DFT results

- CaMgSi₂Al (space group #119): GGA-PBEsol elastic stiffness constant C33 105.6 GPa, elastic stiffness constant C44 14.77 GPa, direction-averaged Drude plasma frequency 5.103 eV, bare in-plane plasma frequency ω_p,ab 4.072 eV, free-carrier plasma energy in the c direction 6.706 eV, ρ_0λ averaged over transport directions 14.22 10⁻¹⁶ Ω m²
- BaAu₃Si (space group #160): r2SCAN meta-GGA a 6.802 angstrom, c-axis lattice parameter 8.736 angstrom, mass density 10.77 g/cc, mean nearest-neighbour distance 2.627 angstrom
- ZrMo2CN2 (space group I4mm): PET-MAD-S 1.6 (machine-learned potential) lowest zone-center optical phonon frequency (negative if imaginary) -64.05 cm-1
- B₂NP (space group #115): GGA-PBEsol computed lowest direct band-gap energy E_dir 0.281 eV